First-principles data

DFT-HSE06 gives Ga3GdO6 [R3] (+1.2% uniaxial strain along [0001]) a net spin moment of 0.70 μB/atom.
DFT (LDA) gives stannite-type copper manganese tin selenide (+1% biaxial strain in the (001) plane) a net spin moment of 0.61 μB/atom.
DFT-r2SCAN predicts that Fe2InRe [Fm-3m] (on the lattice of MnFe2In) (remark: doubtful) has a net spin moment of 1.47 μB/atom.
DFT-HSE06 predicts that diiron silicide [P-3m1] (+0.75% shear strain between [0001] and [11-20]) has a net spin moment of 1.64 μB/atom.
DFT-r2SCAN predicts that CdFe2Y3 [P4/mmm] (on the lattice of Y3Fe2Zn) (remark: doubtful: it relaxed to a cell whose proportions differ from the given one's by over 8%) has a net spin moment of 0.59 μB/atom.
LDA+SOC gives MnNi [P4/mmm] (on the lattice of MnCu) a net spin moment of 0.00 μB/atom.
MS2 predicts that VZn2 [P6/mmm] (on the lattice of VCu2) has a net spin moment of 0.55 μB/atom.
DFT (LDA) gives CoNi [R-3m] a net spin moment of 1.07 μB/atom. As measured, Co0.5Ni0.5 (alloy, Fm-3m) has a saturation moment per atom of 1.14 μB.
DFT-HSE06 predicts that Eu2FeH6 [Fm-3m] (-1% biaxial strain in the (001) plane) has a net spin moment of 1.56 μB/atom.
LDA+U predicts that Na3O4U [I4/mmm] has a net spin moment of 0.12 μB/atom.
PBEsol+SOC predicts that Fe2Gd2Mn [Immm] (at 2.5 GPa) has a net spin moment of 2.60 μB/atom.
DFT (LDA) gives dimanganese phosphide [P4/nmm] (on the lattice of Mn2As) a net spin moment of 1.85 μB/atom.
DFT-PBEsol predicts that GeMn2 [P63/mmc] (+0.5% biaxial strain in the (0001) plane) has a net spin moment of 1.37 μB/atom.
DFT-r2SCAN predicts that Co2Ge4MnRuSc2 [C222] (remark: not the ground state) has a net spin moment of 0.39 μB/atom.
MN15-L predicts that F6FrOs [R-3m] has a net spin moment of 0.38 μB/atom.
DFT-PBEsol predicts that Co2P2Y [I4/mmm] (-0.8% biaxial strain in the (100) plane) has a net spin moment of 0.23 μB/atom.
rev-vdW-DF2 predicts that Ba2BiO6Os [R-3] (+0.75% uniaxial strain along [1-100]) (remark: not the ground state) has a net spin moment of 0.30 μB/atom.
rVV10 predicts that CoFe3Mn2 [P4/mmm] (remark: doubtful) has a net spin moment of 0.43 μB/atom.
DFT-PBEsol predicts that CoNiCu4 [P2/m] has a net spin moment of 0.30 μB/atom.
LAK predicts that AlCrNiTi [F-43m] (+2.4% uniaxial strain along [001]) has a net spin moment of 1.25 μB/atom.
DFT-PBEsol gives B2Cu2Pr [Fmmm] a net spin moment of 0.35 μB/atom.
DFT-PBEsol predicts that BaCo2F6 [P-31m] (+0.8% uniaxial strain along [11-20]) has a net spin moment of 0.67 μB/atom.
DFT-PBEsol predicts that nickel(II) stannate [R-3] has a net spin moment of 0.40 μB/atom.
optPBE-vdW gives Cr3WSb8 [P422] (-3.6% biaxial strain in the (110) plane, other dimensions held) a net spin moment of 0.57 μB/atom.
mBEEF predicts that FeMoV2 [F-43m] (remark: doubtful) has a net spin moment of 0.26 μB/atom.
DFT-PBEsol predicts that Br5ClCs2Ru [I4mm] has a net spin moment of 0.22 μB/atom.
DFT-HSE06 gives FeHO2 [P1] a net spin moment of 0.00 μB/atom.
WC predicts that Au3Rh2 [I4/mmm] has a net spin moment of 0.28 μB/atom.
PBEsol+SOC predicts that CrRu2Sn [R-3m] has a net spin moment of 0.00 μB/atom.
PBEsol+U predicts that cubic MnZrF6 [Fm-3m] (-0.5% biaxial strain in the (001) plane) has a net spin moment of 0.62 μB/atom.
DFT-HSE06 predicts that NbRhSb [F-43m] has a net spin moment of 0.33 μB/atom.
DFT-PBEsol gives Fe4MgTi [F-43m] (remark: doubtful) a net spin moment of 0.87 μB/atom.